We ran r²SCAN+U on Li$_{2}$NiW$_{2}$O$_{8}$ (P$\bar{1}$) (600 K) and found that its frequency at which the normalised accumulated lattice thermal conductivity for 100 nm crystallites reaches 50% is 76 cm^-1 and its frequency at which the normalised accumulated lattice thermal conductivity for 100 nm crystallites reaches 90% is 375 cm^-1. When RbEu(SO4)2 (C2/c) (at 600 K) is calculated with DFT-r2SCAN, the frequency at which the normalised accumulated lattice thermal conductivity for 100 nm crystallites reaches 50% is 43 cm^-1 and the frequency at which the normalised accumulated lattice thermal conductivity for 100 nm crystallites reaches 90% is 189 cm^-1. When InGaS$_{3}$ (Cmc2$_{1}$) (300 K) is calculated with r²SCAN+rVV10, the frequency at which the normalised accumulated lattice thermal conductivity for 100 nm crystallites reaches 50% is 50 cm^-1 and the frequency at which the normalised accumulated lattice thermal conductivity for 100 nm crystallites reaches 90% is 122 cm^-1. We ran r²SCAN+rVV10 on YIn$_{2}$AlS$_{6}$ (C2/c) (600 K) and found that its frequency at which the normalised accumulated lattice thermal conductivity for 100 nm crystallites reaches 50% is 35 cm^-1 and its frequency at which the normalised accumulated lattice thermal conductivity for 100 nm crystallites reaches 90% is 157 cm^-1. When BaSi(PO4)2 (C2/m) (at 600 K) is calculated with DFT-r2SCAN, the frequency at which the normalised accumulated lattice thermal conductivity for 100 nm crystallites reaches 50% is 202 cm^-1 and the frequency at which the normalised accumulated lattice thermal conductivity for 100 nm crystallites reaches 90% is 552 cm^-1. When Ag2Cr3SbS8 (R-3m) (at 300 K) is calculated with DFT-r2SCAN, the frequency at which the normalised accumulated lattice thermal conductivity for 100 nm crystallites reaches 50% is 61 cm^-1 and the frequency at which the normalised accumulated lattice thermal conductivity for 100 nm crystallites reaches 90% is 203 cm^-1. We ran r²SCAN+U on MgInCrO$_{4}$ (P4$_{1}$22) (300 K) and found that its frequency at which the normalised accumulated lattice thermal conductivity for 100 nm crystallites reaches 50% is 99 cm^-1 and its frequency at which the normalised accumulated lattice thermal conductivity for 100 nm crystallites reaches 90% is 260 cm^-1. We ran DFT-r2SCAN on Mn4P6ON12 (I-43m) (at 600 K) and found that its frequency at which the normalised accumulated lattice thermal conductivity for 100 nm crystallites reaches 50% is 89 cm^-1 and its frequency at which the normalised accumulated lattice thermal conductivity for 100 nm crystallites reaches 90% is 446 cm^-1. We ran DFT-r2SCAN on CuMoO$_{4}$ (P$\bar{1}$) (300 K) and found that its frequency at which the normalised accumulated lattice thermal conductivity for 100 nm crystallites reaches 50% is 76 cm^-1 and its frequency at which the normalised accumulated lattice thermal conductivity for 100 nm crystallites reaches 90% is 260 cm^-1. When anticotunnite Li$_{2}$S (300 K) is calculated with DFT-r2SCAN, the frequency at which the normalised accumulated lattice thermal conductivity for 100 nm crystallites reaches 50% is 87 cm^-1 and the frequency at which the normalised accumulated lattice thermal conductivity for 100 nm crystallites reaches 90% is 243 cm^-1. When La2Co2O5 (Pnma) (at 300 K) is calculated with r²SCAN+U, the frequency at which the normalised accumulated lattice thermal conductivity for 100 nm crystallites reaches 50% is 57 cm^-1 and the frequency at which the normalised accumulated lattice thermal conductivity for 100 nm crystallites reaches 90% is 209 cm^-1. We ran r²SCAN+U on SrMn(SeO$_{4}$)$_{2}$ (R$\bar{3}$) (300 K) and found that its frequency at which the normalised accumulated lattice thermal conductivity for 100 nm crystallites reaches 50% is 58 cm^-1 and its frequency at which the normalised accumulated lattice thermal conductivity for 100 nm crystallites reaches 90% is 234 cm^-1.